Computed values

Crystal; Space group; Method; Result
GaAlP2; Pmc2_1; GGA-PBEsol; "density 3.245 g/cm3; average nearest-neighbour interatomic distance 2.358 Å; length of lattice vector a 3.849 Å; lattice parameter b 6.661 Å; length of lattice vector c 6.334 Å; average distance d_avg from Al to the 4 nearest atoms 2.365 Å"
GeCSi10; Cm; DFT-LDA; "density 2.807 g/cm3; average nearest-neighbour interatomic distance 2.190 Å; length of lattice vector a 13.79 Å; lattice parameter b 3.687 Å; length of lattice vector c 8.865 Å; lattice parameter β (conventional cell) 106.3 °"
TiVO4; Cmcm; GGA-PBE; "density 3.638 g/cm3; average nearest-neighbour interatomic distance 1.781 Å; length of lattice vector a 5.705 Å; lattice parameter b 8.489 Å; length of lattice vector c 6.139 Å; average distance d_avg from Ti to the 6 nearest atoms 2.023 Å"
SnSi5C6; Pm; r²SCAN; "density 4.096 g/cm3; average nearest-neighbour interatomic distance 1.896 Å; length of lattice vector a 5.484 Å; lattice parameter b 3.158 Å; length of lattice vector c 7.753 Å; lattice parameter β (conventional cell) 90.01 °"